First-principles data

Eu2Ta5O9 (space group P4/mmm)
functional: r²SCAN
density: 10.94 g/cm³
cohesive energy: 7.13 eV/atom
states at Fermi level: 0.14 per eV per atom

tetragonal RuOF3 (space group No. 136)
functional: r²SCAN
density: 4.41 g/cm³
energy above competing phases: 40 meV/atom
cohesive energy: 4.02 eV/atom